Simulation summary

HSE06 on r2SCAN geometries gives an O atom (bonded to 3 In and 1 Ga; 2.77 Å from the defect) at an O vacancy holding one H (charge -1; as H on metal; the missing O was bonded to 1 In and 2 Ga; nearest metals Ga at 1.7 Å, Ga at 1.9 Å, In at 2.0 Å, In at 3.2 Å and Ga at 3.2 Å) in amorphous In-Ga oxide (In:Ga = 3:1) (remark: such values missed their lab check; a learned potential made the glass; it may ionize in a larger cell; metals trap two of the electrons, and in HSE06 such forms are almost never as stable as charge +1) an oxygen-17 quadrupolar coupling C_Q of -2.87 MHz. harmonic transition-state theory on RPBE//rev-vdW-DF2 predicts that the reaction CH3NCH2* + O* → CH3NCH* + OH* on Mo(110) (remark: a lower path, on which other bonds change too, may exist) has a log10 of the forward rate constant in site⁻¹ s⁻¹ at 200 °C and unit coverages of -3.0, a log10 of the forward rate constant in site⁻¹ s⁻¹ at 300 °C and unit coverages of -0.2, a log10 of the forward rate constant in site⁻¹ s⁻¹ at 400 °C and unit coverages of 1.8 and a lg(k_rev/s⁻¹) at 300 °C, site-normalised, unit coverages of 4.1. r2SCAN+rVV10 gives the reaction Si-O + H2O → Si-OH + H-O of one molecule with one Si-O bond in amorphous ZrSiO4 (at one 1.62 Å bond picked for a low product, with the attacked Si bonded to 4 O, and the leaving O to 1 Si and 2 Zr at angles of 90° and 171° to the bond, before the molecule comes) (remark: a learned potential made the glass) a Bader charge on Si at the site of attack of 3.22 e and a QTAIM charge of the leaving O atom of -1.53 e. optB88-vdW//rev-vdW-DF2 predicts that the reaction Hf(N(CH3)2)(Cp)* → Hf(Cp)* + N(CH3)2* on Si-terminated HfSi(210) (axes b < c < a) (remark: the same calculation in rev-vdW-DF2 missed its lab check) has an Ea from the adsorbed reactant of 1.61 eV. r2SCAN+rVV10 gives the reaction Si-N + H2O → Si-OH + H-N of one molecule with one Si-N bond in non-crystalline SiBCN with 8 atom % H (represented by Si₂₈B₂₄N₅₄C₈H₁₀) (at one 1.86 Å bond picked for a low transition state, with the attacked Si bonded to 3 N and 1 C, and the leaving N to 3 Si at angles of 107° and 119° to the bond, in the product) (remark: the glass is a bond-switching model) a Bader charge on Si at the site of attack of 3.02 e, a QTAIM charge of the leaving N atom of -1.93 e, a Bader charge of the oxygen from the molecule of -1.50 e and a QTAIM charge of the transferred H atom of 0.43 e. PBE0-D3(BJ)/SMD//B3LYP-D4 gives the aqueous cleavage of the Si-N bond of Si(NHSiH3)(NH2)2-NHSiH3 (a cluster model of silicon nitride) by water (helped by H3PO4) (3 further explicit waters, etchant at 1 mol/L, associative path) (remark: this method missed its lab check; the change with temperature is unreliable; probably overstates the barrier, as another protonated group would leave first; ωB97M-V's Si-N barriers are far below those from measured etch rates) a log10 of the per-bond transition state theory rate in s⁻¹ at 80 °C in 1 M etchant of 7.0 and a log10 of the per-bond transition state theory rate in s⁻¹ at 160 °C in 1 M etchant of 7.7. r2SCAN+rVV10 gives the reaction Si-CH3 + H2S → Si-SH + CH4 of one molecule with one Si-CH3 bond in amorphous SiCN:H with a hydrogen content of 39 at.% (simulation cell Si₃₆N₂₂C₂₈H₅₄) (pre-reaction complex at one 1.87 Å Si–C bond chosen for a low-energy transition state, attacked Si bonded to 1 N and 3 C, leaving C bonded to 3 H and 1 Si at 111°, 111° and 112° to that bond) (remark: the glass is a bond-switching model) a Bader charge on Si at the site of attack of 2.88 e, a QTAIM charge of the leaving C atom of -0.71 e, a Bader charge of the sulfur from the molecule of 0.07 e and a QTAIM charge of the transferred H atom of -0.03 e. optB88-vdW//rev-vdW-DF2 gives the reaction AlCl2I* → AlClI* + Cl* on Al/Sc-terminated Al3Sc(111) (remark: this method puts whole depositions too far uphill) a ΔrE for separately adsorbed species of 0.03 eV. r2SCAN+rVV10 gives the etch step *Ti + *OH + HCl(g) → *Ti-Cl + H2O(g) (HCl turning OH into H2O; once the site has reacted with 1 HCl) on adsorbate-free rutile-type TiO₂(110) (1.15 nm² slab cell) (remark: not checked against measurements; sensitive to the slab's thickness) a ΔEr from isolated reactants to desorbed products of 0.81 eV, an overall reaction energy at the most favorable site found, separated reactants to separated products of 0.24 eV and an energy of reaction from the isolated reactants to the adsorbed products, without desorption of -1.13 eV. HSE06+rVV10 on r2SCAN+rVV10 geometries gives individual Mo atom on a free-standing 1H-WS₂ membrane with a defect cut from its upper face by removing one W and three S atoms bonded to it (remark: not checked against measurements; the top is a crossing of two electronic states; assumes that the spin changes freely; leaving the opening costs more) an Eb(top→bottom) through the sheet, referenced to the landing site of 0.21 eV, an Ea for penetration of the sheet from below, from the landing site of 0.82 eV and an out-of-plane migration barrier through the layer, starting at the deepest site of 0.85 eV. ωB97M-V/SMD//B3LYP-D4 with 12 explicit outer waters plus a DLPNO-CCSD(T) correction found without them predicts that the uptake of one C₃H₆O₃ molecule by [TaO(OH)₃(H₂O)₂](aq) to produce [Ta(C₃H₄O₃)(OH)₃(H₂O)](aq) with loss of 2 H₂O (ligand, in any protonation state: L-lactate) (remark: not checked against measurements, and ωB97M-V/SMD's mean absolute error on binding constants is 1.8 log units) has a log K at 25 °C of 4.6. PBEsol predicts that antipolar orthorhombic (Pbca) ZrO2 with Co on 3.12% of the cation sites and compensating vacancies on 1.56% of the O sites (stress-free, one quasi-random Zr31CoO63 cell) (remark: not checked against measurements) has a computed bandgap (counting any defect levels) of 0.85 eV. ωB97M-V//ωB97X-D3(BJ) gives the insertion TiCl₄(g) + SiCl₂(g) → Ti(SiCl₃)Cl₃(g) (remark: this method missed its lab check on activation energies; a lower saddle may exist) a singlet TS enthalpy relative to isolated reactants (T = 298 K) of -9.1 kJ/mol. r2SCAN + SOC gives perovskite LaPdO₃ (crystal structure from r2SCAN, cell edges c, a, b in order of increasing length) a ballistic-limit conductance per cross-sectional area, current crossing the (111) plane of 0.411 ×10¹⁵ S/m². PBEsol predicts that t-phase Hf₀.₅Zr₀.₅O₂ (space group P42/nmc) (film constrained in plane to the (101) net of the polar phase, biaxially strained by -1%, own lowest-energy orientation, alloy modeled by one Hf₁₆Zr₁₆O₆₄ SQS) (remark: not checked against measurements) has an average high-frequency dielectric constant ε∞ of 5.38. HSE06 predicts that the point defect F_O in quartz-type germanium dioxide (charge 0, spin 1/2, about C1 symmetry, nucleus: O with 2 Ge at 1.74 to 1.78 Å, 1.78 Å from the atom with the most spin) (remark: this charge is never the stable one) has an isotropic ¹⁷O HFCC of -58.5 MHz, a ¹⁷O dipolar hyperfine coupling T (A∥ = a_iso + 2T) of -19.7 MHz, a nuclear quadrupole coupling constant of ¹⁷O of -7.01 MHz, an asymmetry parameter of the electric-field-gradient (EFG) tensor of 0.74, a site spin magnetisation (Voronoi-cell integration) of 0.113 electrons and a Ns↑ − Ns↓ in the atom's PAW sphere of 0.007 electrons.